Computed values

| Compound | Symmetry | Theory | Lowest zone-center optical phonon frequency (negative if imaginary) [cm⁻¹] |
|---|---|---|---|
| BaCdGa | P6_3/mmc | GGA-PBEsol | 32.15 |